## wet-etch reaction in which aqueous HF₂⁻ breaks the Ge-Ge bond of germanium modeled as a Ge(GeH₃)₂F-GeH₃ cluster, 3 additional explicit water molecules, 1 M etchant, associative mechanism
ωB97M-V/SMD//B3LYP-D4 results
remark: this method missed its lab check; in ωB97M-V/SMD it lies below a neighboring minimum, so is no barrier from that side
Gibbs energy of the second transition state relative to the separated reactants (Ge-F forms, Ge-Ge breaks and H transfer, 25 °C): 123.0 kJ/mol
ΔG(TS3, H transfer) vs. separated reactants at 25 °C: 121.4 kJ mol⁻¹

## diamond cubic Si (space group Fd3̄m), nearest-neighbor Sb(Si)–As(Si) pair, charge 0, atom: Si with 3 Si at 2.35 Å and 1 As at 2.36 Å, 2.4 Å from the defect
r2SCAN ΔSCF results
remark: such values missed their lab check; one k-point can split like atoms by about 0.3 eV; the frozen core may make Si's shifts 10 to 20% too large
ΔE_B(Si 2p) relative to the perfect crystal: 0.22 eV
initial-state contribution to the Si 2p core-level shift relative to the perfect crystal: 0.32 eV
screening contribution to the Si 2p binding-energy shift with respect to the pristine crystal: -0.10 eV

## cyclopentadienyl adlayer on Si-terminated NiSi₂(111), A = 1.54 nm²
RPBE//rev-vdW-DF2 results
remark: not checked against measurements; at best metastable in rev-vdW-DF2; a forced packing, past saturation
E_form per adsorbate (mean, 6.5 nm⁻², reference states CH₄(g), H₂(g)): 8.46 eV

## an O vacancy with added S near the interface of amorphous HfO2 on amorphous In3GaZn2O8, 0.5 Å into the amorphous In3GaZn2O8 from interface 1
TASK results
remark: one site in one model; shallow levels aren't counted; includes a wider rearrangement of the stack
stable defect charge at E_F − E_V = 0, with E_V that of a-In₃GaZn₂O₈: 4 e
stable charge state with the Fermi level at the conduction band minimum of a-In₃GaZn₂O₈: 0.00 e

## gas-phase reaction AlMe2(tBu) → AlHMe2 + Me2C=CH2
ωB97M-V//PBE0-D3(BJ) results
remark: not checked against measurements
298 K reaction enthalpy: 87.7 kJ mol⁻¹
ΔG (298 K, 1 bar): 42 kJ mol⁻¹
ΔG (500 K, 1 bar): 9 kJ mol⁻¹
ΔG (700 K, 1 bar): -24 kJ mol⁻¹

## a-HfO₂ functionalized with OH at 6.7 groups/nm², surface Hf atom (bonded to 7 O, and to F of the adsorbate; 3.7 Å below the adsorbate-free surface's top heavy atom) beside intact adsorbed ClF3, areal coverage of 0.84 per square nanometer
r2SCAN ΔSCF on r2SCAN+rVV10 geometries results
remark: its lab check passed, but had no case like this; one small patch, and a learned potential made the glass; at best metastable, as a reacted form is lower; less sure for a transition metal in a compound
ΔBE(Hf 4f7/2) vs. the substrate peak: 0.57 eV
ΔBE_initial(Hf 4f7/2) vs. substrate peak: 0.58 eV
ΔBE_final(Hf 4f7/2) vs. substrate peak: -0.01 eV

## TiN (space group Fm3̄m), Ni(N)
r2SCAN results
remark: not checked against measurements
Ni impurity formation energy, referenced to bulk Ni and N₂: 5.61 eV

## an isolated pair of neutral Sc and Mn atoms, lowest electronic state found, spin-unrestricted
scalar-relativistic r2SCAN results
expectation value of the S² operator with the atoms 1.8 Å apart: 2.66
expectation value of the S² operator with the atoms 2 Å apart: 3.25

## an isolated pair of neutral Li and Zn atoms, lowest electronic state found
scalar-relativistic r2SCAN results
HOMO energy at 2.2 Å: -2.97 eV
HOMO energy at 2.4 Å: -3.03 eV
HOMO energy at 2.6 Å: -3.08 eV

## beta-SiC, In(C), defect density 1e20 cm-3, +2 charge state, 3 unpaired spins, electron-phonon scattering not included
PBEsol (partly with r2SCAN force constants) + T-matrix and Boltzmann transport results
remark: the same calculation in r2SCAN missed its lab check on dopants that give free carriers; the defect's scattering is probably a little low; leaves out scattering by the defect's spin or reorientation; from a small supercell, whose images affect the defect strongly
average phonon-defect relaxation rate 1/τ at 2 THz, force-constant change only: 0.30 ns⁻¹
average phonon-defect relaxation rate 1/τ at 3 THz, force-constant change only: 1.8 ns⁻¹
average phonon-defect relaxation rate 1/τ at 4 THz, force-constant change only: 12 ns⁻¹
average phonon-defect relaxation rate 1/τ at 6 THz, force-constant change only: 86 ns⁻¹
average phonon-defect relaxation rate 1/τ at 8 THz, force-constant change only: 160 ns⁻¹
average phonon-defect relaxation rate 1/τ at 12 THz, force-constant change only: 140 ns⁻¹

## the reaction 13/2 [Al(N(CH3)2)3]2(g) + 12 Ti(CH3)Cl3(g) → Ti3Al(s) + 12 Al(N(CH3)2)2(CH3)(g) + 9 TiCl4(g) + 15/2 HN(CH3)2(g) + 15/2 CH3NCH2(g)
r2SCAN+rVV10//rev-vdW-DF2 results
remark: this method missed its lab check, putting depositions too far uphill
E_elec(products) − E_elec(reactants): 26.24 eV
ΔG at 200 °C with each gas at 1 bar: 10.01 eV
ΔG at 300 °C with each gas at 1 bar: 6.83 eV
ΔG at 400 °C with each gas at 1 bar: 3.69 eV

## the gas-phase reaction SiMe2F2 → SiMe2F + F
r2SCAN-D4//PBE0-D3(BJ) results
BDE at 298 K: 665.3 kJ mol⁻¹

## gaseous Ir(SiH3)(CO)2, name: dicarbonyl(silyl)iridium
B2GP-PLYP-D3(BJ)//ωB97X-D3(BJ) results
remark: not checked against measurements
vertical ionization potential: 8.70 eV
adiabatic ionization energy: 8.21 eV
vertical EA: 1.56 eV
adiabatic electron affinity E_ea: 1.83 eV
vertical detachment energy of the anion: 2.03 eV

## the aqueous equilibrium [Ti(OH)4(H2O)2] + C2F3O2⁻ + H⁺ ⇌ [TiO(C2F3O2)(OH)(H2O)3] + H2O, ligand, in any protonation state: trifluoroacetate
ωB97M-V/SMD//B3LYP-D4 with no outer waters and a literature proton hydration energy results
remark: not checked against measurements, and ωB97M-V/SMD's mean absolute error on binding constants is 8.1 log units
log K_eq at 25 °C: 3.4
Δ_rG⦵(25 °C): -19.7 kJ mol⁻¹

## reaction Ni(dmap)2(g) + 1/3 Si3H8(g) → NiSi(s) + 2 CH3N(CH3)CH2C(CH3)O(g) + 7/3 H2(g), dmap: 1-dimethylamino-2-propoxide
ωB97M-V with measured sublimation enthalpies and rev-vdW-DF2's formation energy of the solid results
remark: this method missed its lab check
enthalpy of reaction at 298 K: -0.61 eV

## low-density amorphous structure of InGaZnO₄ at 5.53 grams per cubic centimetre, O atom (bonded to 2 Ga and 1 Zn at 1.82 to 2.03 Å) (the lower in coupling of 2 such), melt-quench model no. 8, without defects
HSE06 on r2SCAN geometries results
remark: such values missed their lab check; a learned potential made the glass
¹⁷O quadrupole coupling constant (C_Q): 5.28 MHz

## amorphous WO₃, OH coverage 4.1 nm⁻² (native WOx model), reaction C3H9OSi* + H* → C3H10OSi at a full inhibitor layer of (dimethylamino)trimethylsilane (bound by SiMe3(NMe2) + H* → SiC3H9* + C2H7N; 2.7 per nm²), supercell area of 1.46 nm²
transition-state theory on r2SCAN+rVV10 results
remark: this method missed its lab check on layers' densities and losses; no saddle was found; one patch of a glass that a learned potential made; the loss may only thin the layer
log10 of the site-normalized net reaction rate in s⁻¹ at 150 °C, with competing channels neglected: -13.0
log10 of the site-normalized net reaction rate in s⁻¹ at 250 °C, with competing channels neglected: -6.8
log10 of the site-normalized net reaction rate in s⁻¹ at 350 °C, with competing channels neglected: -2.6
log10 of the site-normalized net reaction rate in s⁻¹ at 450 °C, with competing channels neglected: 0.4

## Si-terminated hexagonal MoSi₂(101̄1) with adsorbed MoOCl₄
detailed balance with unit sticking on RPBE//rev-vdW-DF2 results
remark: the same calculation in rev-vdW-DF2 missed its lab check on binding energies
log10 of the rate constant for desorption in s⁻¹ at 200 °C: 4.3
log10 of the rate constant for desorption in s⁻¹ at 300 °C: 6.7
log10 of the rate constant for desorption in s⁻¹ at 400 °C: 8.4

## amorphous Si₃N₄ with 4.3 NH₂/nm² and 4.3 NH/nm² vs amorphous SiO₂ with 4.1 OH/nm², initial uptake of tricarbonyl(trimethylenemethane)ruthenium with no inhibitor, precursor partial pressure 10 Pa
transition-state theory on optB88-vdW//r2SCAN+rVV10 (no better than guessing on published processes) results
remark: r2SCAN+rVV10 missed its lab check on sticking probabilities; first steps on ideal surfaces, not a film's selectivity; one patch of a glass that a learned potential made; the limits are for a further step that takes 1 s or no time; the reference surface relaxed to a lower form; the slab has a lower form; this approach missed its lab check on selectivity
lower limit of log10 of the uptake rate on Si₃N₄ over that on SiO₂ at 150 °C: -7.1
lower limit of log10 of the uptake rate on Si₃N₄ over that on SiO₂ at 250 °C: -7.1
lower limit of log10 of the uptake rate on Si₃N₄ over that on SiO₂ at 350 °C: -5.7
upper bound on log10(r_Si₃N₄/r_SiO₂) at 150 °C: -2.3
upper bound on log10(r_Si₃N₄/r_SiO₂) at 250 °C: 0.5
upper bound on log10(r_Si₃N₄/r_SiO₂) at 350 °C: 2.6

## Si-terminated TiSi(210) slab with HBr adsorbed (bulk axes b < c < a)
rev-vdW-DF2 results
remark: this method missed its lab check
E_ads (negative if bound): -0.53 eV

## wurtzite GaN (space group P6₃mc), nearest-neighbor V(Ga)–Ge(Ga) pair, charge +1, spin 3/2, about C1 symmetry, nucleus: N with 3 Ga at 1.93 to 1.94 Å, with the most spin
HSE06 results
remark: the ground state is unsure
N_p↑ − N_p↓ in the atom's PAW sphere: 0.548 electrons

## an O vacancy near the interface of Hf0.5Zr0.5O2/SiO2 on Si(001), 1.7 Å into the amorphous SiO2 from interface 3, the second interface of SiO2 with Hf0.5Zr0.5O2, at a site bonded to 2 Si
TASK results
remark: one site in one model; one charge is only metastable; the same calculation in HSE06 missed its lab check
+1/0 CTL with respect to the VBM of Si: -1.15 eV

## Si2H6 adsorbed on Cu(111)
optB88-vdW//rev-vdW-DF2 results
remark: the same calculation in rev-vdW-DF2 missed its lab check; an adsorbate has partly split
E_ads (negative if bound): -0.82 eV
formation energy with SiH₄(g) and H₂(g) as reference states: -0.69 eV

## gas-phase reaction PH2Me → PH + CH4
ωB97M(2)//PBE0-D3(BJ) results
remark: not checked against measurements; the program warned about an electronic state; the products need a change of spin
ΔH^‡(298 K), single step: 261.6 kJ mol⁻¹